[DFT (PBE)] ordered Mg0.2Hg0.8S (R3m) (remark: without LO-TO splitting): highest phonon wavenumber at q = 0 (without LO–TO splitting) = 338 cm⁻¹
[SevenNet-l3i5 (machine-learned potential)] Nb2WVO8 (Cmm2) (remark: not the ground state; doubtful: it relaxed to a cell whose proportions differ from the given one's by over 8%; without LO-TO splitting): highest phonon wavenumber at q = 0 (without LO–TO splitting) = 748 cm⁻¹
[EAM (force field)] Pt2Cu3 (R-3m) (remark: without LO-TO splitting): highest phonon wavenumber at q = 0 (without LO–TO splitting) = 255 cm⁻¹
[DFT (PBE)] Sc5InN6 (Cmmm) (remark: without LO-TO splitting): highest phonon wavenumber at q = 0 (without LO–TO splitting) = 568 cm⁻¹